the aqueous equilibrium [Co(H2O)6]³⁺ + C2H3N3 ⇌ [Co(C2H3N3)(H2O)5]³⁺ + H2O, ligand, in any protonation state: 1,2,4-triazole
functional: ωB97M-V/C-PCM//B3LYP-D4 with no outer waters
remark: the same calculation in ωB97M-V/SMD missed its lab check
log K for binding at 25 °C: 13.4

formation of [Co(C$_2$H$_3$N$_3$)(OH)(H$_2$O)$_4$]²⁺ from [Co(H$_2$O)$_6$]³⁺ and C$_2$H$_2$N$_3$⁻ in aqueous solution with release of H$_2$O, ligand, in any protonation state: 1,2,4-triazole
functional: ωB97M-V/SMD//B3LYP-D4 with 12 explicit outer waters
remark: this method missed its lab check; the method's mean absolute error on like measurements is 1.8 log units
log K for binding at 25 °C: 12.3
standard free energy of reaction (ΔG°_r, 25 °C): -70.0 kJ mol⁻¹

formation of [Y(HO$_2$)$_3$(H$_2$O)$_3$] and 2 H$_2$O from [Y(HO$_2$)$_2$(H$_2$O)$_5$]⁺ and HO$_2$⁻ in aqueous solution, ligand, in any protonation state: peroxide
functional: LC-ωPBE-D3(BJ)/SMD//B3LYP-D4 with no outer waters
remark: the same calculation in ωB97M-V/SMD missed its lab check; the method's mean absolute error on like measurements is 8.8 log units
log K for binding at 25 °C: 12.7

reaction [ZrF$_4$(H$_2$O)$_4$] + F⁻ ⇌ [ZrF$_5$(H$_2$O)]⁻ + 3 H$_2$O in aqueous solution
functional: LC-ωPBE-D3(BJ)/SMD//B3LYP-D4 with no outer waters
remark: the same calculation in ωB97M-V/SMD missed its lab check; the method's mean absolute error on like measurements is 8.8 log units
log K for binding at 25 °C: 24.5

displacement of 2 H$_2$O from [Co(H$_2$O)$_6$]²⁺(aq) by C$_2$H$_6$O$_7$P$_2$²⁻(aq) to form [Co(C$_2$H$_6$O$_7$P$_2$)(H$_2$O)$_4$](aq), ligand, in any protonation state: 1-hydroxyethane-1,1-diphosphonate
functional: PBE0-D3(BJ)/SMD//B3LYP-D4 with no outer waters
remark: the same calculation in ωB97M-V/SMD missed its lab check; the method's mean absolute error on like measurements is 8.8 log units
log K for binding at 25 °C: 14.7

reaction [Ni(H$_2$O)$_6$]²⁺ + C$_6$H$_5$N$_3$ ⇌ [Ni(C$_6$H$_5$N$_3$)(H$_2$O)$_5$]²⁺ + H$_2$O in aqueous solution, ligand, in any protonation state: benzotriazole
functional: r²SCAN-D4/SMD//B3LYP-D4 with no outer waters
remark: the same calculation in ωB97M-V/SMD missed its lab check; the method's mean absolute error on like measurements is 8.8 log units
log K for binding at 25 °C: 2.3

the aqueous equilibrium [Cr(H2O)6]³⁺ + C3H3N2⁻ ⇌ [Cr(C3H4N2)(OH)(H2O)4]²⁺ + H2O, ligand, in any protonation state: pyrazole
functional: ωB97M-V/SMD//B3LYP-D4 with 12 explicit outer waters
remark: this method missed its lab check; the method's mean absolute error on like measurements is 1.8 log units
log K for binding at 25 °C: 15.6
standard free energy of reaction (ΔG°_r, 25 °C): -88.9 kJ mol⁻¹

formation of [Fe(H$_2$PO$_2$)(H$_2$O)$_5$]²⁺ from [Fe(H$_2$O)$_6$]³⁺ and H$_2$PO$_2$⁻ in aqueous solution with release of H$_2$O, ligand, in any protonation state: hypophosphite
functional: ωB97M-V/SMD//B3LYP-D4 with no outer waters
remark: this method missed its lab check; the method's mean absolute error on like measurements is 8.1 log units
log K for binding at 25 °C: 13.8
standard free energy of reaction (ΔG°_r, 25 °C): -78.7 kJ mol⁻¹